Calculated properties

Compound & Symmetry & Method & Result \\
\hline
Tl$_{2}$Mg(SO$_{4}$)$_{2}$·6H$_{2}$O & P2$_{1}$/c & DFT (r2SCAN) & number of 3p electrons per sulfur atom in filled states 1.2; barycentre of the filled part of the S 3p band referenced to the valence band edge E$_{v}$ -5.85 eV; number of 2p electrons per oxygen atom in filled states 5.0; barycentre of the filled part of the O 2p band referenced to the valence band edge E$_{v}$ -3.18 eV \\
HfMoGe & Pnma & DFT (r2SCAN) & number of 4p electrons per germanium atom in filled states 3.0; Ge 4p-band center vs. E$_{F}$ (occupied states) -3.90 eV \\